At the PBEsol on HSE06 geometries level, the (Ti_Mg–Vac_O) defect complex in magnesia in Fm-3m (charge +1, spin 1/2, about C2v symmetry, nucleus: Mg with 5 O at 2.06 to 2.10 Å, 4.23 Å from the atom with the most spin) shows a ²⁵Mg quadrupolar coupling constant CQ of 3.39 MHz and a spin density integrated over the atom's Voronoi cell of -0.013 electrons.